First-principles data

Within r2SCAN, SnGe4C in P3m1 is found to have a formation energy per atom of 0.54 eV per atom.

the magnesium cadmium zinc telluride Mg2CdZn2Te5 in I-4m2 was studied in PET-OMAD-S (machine-learned potential), where its formation energy per atom equals -0.56 eV per atom.